formula  symmetry  case  theory  result
BaAsF  P2₁/m  -  r2SCAN+rVV10  E_form -2.5 eV atom⁻¹
Gd₂In₅  Cmmm  -  Meep, on r2SCAN  dense L/S contrast of the mask 92.8 %; mask ΔBF between two pitches 15.6 nm
Ba₂UN₃  Cmme  -  r2SCAN with the gap of HSE06, with independent particles  Im(ñ) of the film at 193 nm 1.26; film n at 193 nm 2.12
chalcopyrite BeSnAs₂  -  -  r2SCANh  volume 22 Å³ per atom
Y₂CuSn₆  Cmmm  -  DFT-r2SCAN  magnetic moment per atom 0.0 Bohr magnetons per atom
ScHf₅N₃  C2/m  -  DFT-r2SCAN  mass per unit volume 11.76 g/cc; energy relative to competing phases 75 meV/atom; cohesive energy of the solid 6.93 eV atom⁻¹; electronic density of states at the Fermi level N(E_F) 0.37 per eV per atom
Zr3Sb  I-4  (001) surface  DFT-r2SCAN  vacuum work function 3.5 eV
BeCdGe2P4  I-4  -  Boltzmann equation in r2SCAN  relative coherence contribution to the lattice thermal conductivity at 300 K (BTE, r2SCAN) 0.28 %; max-to-min anisotropy ratio of the phonon thermal conductivity at 300 K from r²SCAN BTE calculations 1.22; lattice thermal conductivity along the least conductive direction at 300 K (BTE, r2SCAN) 17.59 W/m·K; average phonon broadening relative to mode frequency at 300 K from the BTE with the r2SCAN functional 0.47 %; r2SCAN BTE lattice thermal conductivity at 300 K, averaged over x, y and z 20.17 W/m·K
Li₂Tl₂GeTe₄  Fmm2  -  DFT-r2SCAN  electronic dielectric permittivity ε_el (r2SCAN meta-GGA) 10.02
Li₂W₂O₇  P1̄  -  DFT-HSE06  high-frequency relative permittivity 3.29; lowest optical phonon frequency ω_opt(Γ) 69 cm^-1; highest zone-centre vibrational frequency including the LO shift 1030 cm^-1
MnNiAl₂  P4/mmm  -  DFT-PBEsol  average transport spin polarization P (phonon scattering only) 51 %; largest phonon-limited transport spin polarisation along any direction 62 %; magnitude of the average transport spin polarization (electron–phonon scattering only) 51 %; ρ_el-ph (T = 300 K, lowest-resistivity direction) 6.56 μΩ·cm
CuZn₂GaTe₄  I4̄2m  -  DFT-HSE06  calculated smallest valence-to-conduction band separation at the same k-point 1.77 eV
Mg₃SeS₂  Cc  -  AMSET without the carriers' screening of phonons (r2SCAN's bands fitted to HSE06's, with spin-orbit coupling)  POP share of the total hole scattering rate at 900 K (pure crystal) 84 %; AMSET peak σS² along the most favorable axis divided by σS² along the least favorable axis at equal p-type doping and 900 K 1.7; (S²σ)_max for hole doping along the highest-PF axis (AMSET, T = 900 K) 4.4 μW/(cm K²); AMSET electrical conductivity at 900 K for a hole concentration of 10¹⁹ cm⁻³ 1 S/cm; μ_h (p = 10¹⁹ cm⁻³, 900 K, AMSET) 1 cm² V⁻¹ s⁻¹
Na₆ScTa₃Si₆O₂₄  P1  -  DFT-HSE06  calculated band gap E_g 5.5 eV
Fe₁₄CoAl  Cmmm  -  DFT-r2SCAN  magnetic moment per atom 2.4 Bohr magnetons per atom
Cd₈Se₇S  F4̄3m  -  DFT-HSE06  magnetic moment per atom 0.0 Bohr magnetons per atom